DFT results

crystal & symmetry & system & method & remark & result \\
\hline
quartz (silica) & P3221, No. 154 & silicon-site carbon neighboring interstitial copper, charge 0, spin 1/2, about C2 symmetry & hybrid DFT (HSE06) & - & spin population summed over all C atoms 0.16 electrons; spin population summed over all Cu atoms 0.64 electrons; spin population summed over all O atoms 0.19 electrons; spin population summed over all Si atoms 0.01 electrons \\
hexagonal La2O3 & P-3m1 & interstitial H, charge -1 & DFT (r2SCAN) & - & average Bader charge of 6 O atoms 2.6 Å from the defect center -1.36 e; average Bader charge of 6 La atoms 2.7 Å from the defect center 2.07 e; average Bader charge of 2 O atoms 3.0 Å from the defect center -1.44 e; average Bader charge of 2 O atoms 4.6 Å from the defect center -1.37 e; average Bader charge of 6 La atoms 4.9 Å from the defect center 2.08 e \\
monoclinic ZrO2 & P21/c & interstitial Zr, charge +2 & DFT (r2SCAN) & such values missed their lab check, which had only other elements & defect-induced change in the 3d binding energy of one zirconium atom 0.0 Å from the center of the defect (initial-state model, relative to the perfect crystal) -1.13 eV; defect-induced change in the 3d binding energy of one zirconium atom 2.6 Å from the center of the defect (initial-state model, relative to the perfect crystal) -0.59 eV; defect-induced change in the 3d binding energy of one zirconium atom 2.8 Å from the center of the defect (initial-state model, relative to the perfect crystal) 0.08 eV; defect-induced change in the 3d binding energy of one zirconium atom 2.9 Å from the center of the defect (initial-state model, relative to the perfect crystal) 0.13 eV; defect-induced change in the 3d binding energy of one zirconium atom 3.0 Å from the center of the defect (initial-state model, relative to the perfect crystal) 0.19 eV; defect-induced change in the 3d binding energy of one zirconium atom 3.2 Å from the center of the defect (initial-state model, relative to the perfect crystal) 0.26 eV \\
reaction MoH2Cp2* → MoH2(cyclo[CCHCHCHCH])(Cp)* + H* on Mo(110) precovered with 1.1 (Cp) per nm² & - & 1.75 nm² cell & harmonic transition-state theory on rev-vdW-DF2 & this method missed its lab check on clean surfaces' barriers; it may split as it lands; may be too fast, as any rise to the separated fragments isn't counted & log10(k_f/s⁻¹) at 200 °C 4.6; log10(k_f/s⁻¹) at 300 °C 6.1; log10(k_f/s⁻¹) at 400 °C 7.2 \\
2-atom silver nucleus on the clean TiN(100) surface & - & unreacted with the surface & DFT (PBEsol) & the same calculation in r2SCAN+rVV10 missed its lab check & energy of the heaped or upright form less the flat-lying form 0.17 eV \\
gas-phase ion-pair formation e⁻ + WO2(OEt)2 → WO(OEt)2⁺ + O⁻ + e⁻ & - & - & ωB97M-V//ωB97X-D3(BJ) & not checked against measurements & thermochemical threshold E_th(0 K) 12.46 eV \\
Si(001)-(2×1):H at an in-plane strain of −1.5% & - & reaction Ge2H6(g) + H* → GeH3* + GeH4(g) (exchange with a surface group; the molecule's Ge atom gives one of its own H atoms to the leaving group, and takes the surface's) at a surface Si atom, 2.29 nm² cell & rev-vdW-DF2//r2SCAN+rVV10 & not checked against measurements & adsorption energy of the reactant before it reacts (negative values mean binding) -0.32 eV; reaction energy with both reactants and products at infinite separation -0.16 eV; reaction energy to the adsorbed product state, referenced to the separated reactants, before desorption -0.31 eV; desorption energy of the volatile product 0.15 eV \\
gas-phase abstraction Nb((CH3)3CN)(N(CH3)2)3 + H → Nb((CH3)3CN)(CH3NCH2)(N(CH3)2)2 + H2 & - & - & ωB97M-V//ωB97X-D3(BJ) & this method missed its lab check on transition metals' reaction enthalpies & 298 K reaction enthalpy -61.7 kJ/mol; Δ_rG(100 °C, 1 bar) -77.0 kJ/mol; Δ_rG(200 °C, 1 bar) -81.0 kJ/mol; Δ_rG(300 °C, 1 bar) -85.1 kJ/mol; Δ_rG(400 °C, 1 bar) -89.3 kJ/mol \\